HSE predicts that tetragonal ordered Mg₀.₅Zn₀.₅Te (space group P4̄m2, No. 115) has a computed band-gap energy of 2.55 eV.

a fit to the RPA's screening (on r²SCAN's bands) predicts that rhombohedral Al₃O₃N (space group R3̄m, No. 166) has an inverse screening radius of 1.47 Å⁻¹.

PBEsol+DMFT at 600 K with no U on the anions, paramagnetic, at long wavelengths gives wolframite-type MnMoO₄ a long-wavelength refractive index from DMFT of 2.573. In the lab, MnMoO4 (C2/m) shows a refractive index of 2.11 (mean index, strongly birefringent).

HSE predicts that KLi2As (space group Pmmn) has a computed smallest direct band-gap energy Eg,dir of 1.37 eV.

r²SCAN+U gives tetragonal SrAu₂O₄ (space group I4₁/a, No. 88) an E_f of -1.33 eV/atom.

r²SCAN gives the (111) surface plane of monoclinic Y₃U₂O₁₀ (space group C2/m, No. 12) an E_vac − EF of 4.78 eV.

Boltzmann equation in PET-MAD, on a structure that the potential relaxed and DFT didn't gives orthorhombic YGaO₃ (space group Pnma, No. 62) (temperature: 300) a mean LTC at 300 K (phonon Boltzmann equation, machine-learned force field) of 6.79 W/mK, a largest principal value of the lattice thermal conductivity tensor at 300 K (machine learning interatomic potential, phonon BTE) of 7.55 W/mK, a lattice thermal conductivity along the least conductive direction at 300 K (BTE, machine-learned potential) of 6.09 W/mK, a κL anisotropy (max/min) at 300 K from the phonon BTE with an ML potential of 1.24, an orientation-averaged phonon thermal conductivity at 300 K excluding phonon-isotope scattering (BTE with MLIP force constants) of 6.80 W/mK and an average phonon linewidth-to-frequency ratio at 300 K from the Boltzmann transport equation with a machine-learned interatomic potential of 2.36 %.

GGA-PBEsol gives Y2HfN2 (space group R-3m) a shear modulus G of 37 GPa and a Young's modulus of elasticity of 101 GPa.

Boltzmann equation in r²SCAN+U, with F's mass set to 300 gives Fe(SeO3)F (space group P21/c) (temperature: 300, mass of: F, mass: 300.0) (remark: without scattering by spins) an average lattice thermal conductivity at 300 K (BTE, r2SCAN+U) with the atomic mass of one element changed of 3.18 W/mK, a maximum directional κ_lat at T = 300 K from the phonon BTE with r²SCAN+U force constants and an artificial mass for one element of 3.34 W/mK, a r2SCAN+U BTE phonon thermal conductivity κph in the direction of poorest heat conduction at 300 K, with one element's atomic mass changed of 2.91 W/mK, a ratio of κph in the most conductive direction to that in the least conductive at 300 K with one element assigned a different mass (BTE, r2SCAN with Hubbard U) of 1.15, a directionally averaged lattice thermal conductivity of the isotopically pure crystal at 300 K from the Boltzmann transport equation using r²SCAN+U, with an altered atomic mass for one element of 3.19 W/mK and a κL along a at 300 K (r2SCAN+U BTE, one element's mass changed) of 2.98 W/mK.

Eliashberg theory (on r²SCAN's linear response, with PBEsol's spin-orbit correction) predicts that hexagonal Y₂Pt₃Cu (space group P6₃/mmc, No. 194) has a Sommerfeld coefficient γ (r2SCAN, SOC-corrected where applicable) of 8.34 mJ/(mol K²), a superconducting transition temperature from anisotropic Eliashberg theory in r2SCAN, including any correction for spin-orbit coupling of 0.0 K, an EPC constant λ (r2SCAN, SOC-corrected where applicable) of 0.33, an isotropic Eliashberg Tc (r2SCAN, SOC-corrected where applicable) of 0.0 K, a product λ⟨ω²⟩ of EPC constant and mean square phonon frequency of 59.7 meV² and a logarithmic moment ω_log of the Eliashberg spectral function at the r2SCAN level, after any spin-orbit correction of 11.2 meV.

HSE gives trigonal ordered Mg₀.₅Zn₀.₅Se₀.₅S₀.₅ (space group P3m1, No. 156) a computed smallest direct band-gap energy Eg,dir of 3.13 eV.

HSE06, with r²SCAN's spin-orbit correction gives tetragonal Ag₂ZnSiTe₄ (space group I4̄, No. 82) (wavelength: 630, thickness: 500, diameter: 5, bias: 0, gap: HSE06, bands: semilocal, electron mobility: 700, hole mobility: 80) (remark: with an input set by hand) a computed photodiode Eg of 1.39 eV.